Simulation summary

When the Sc-vacancy pair (Sc_Al–Va_N) in AlN (charge 0, spin 1/2, about Cs symmetry, nucleus: N with 4 Al at 1.89 to 1.92 Å, 3.58 Å from the atom with the most spin, mean of 2 alike) is calculated with r2SCAN on HSE06 geometries, the ¹⁴N nuclear quadrupole coupling constant is 0.46 MHz and the net unpaired spin inside the atomic Voronoi polyhedron is 0.014 electrons.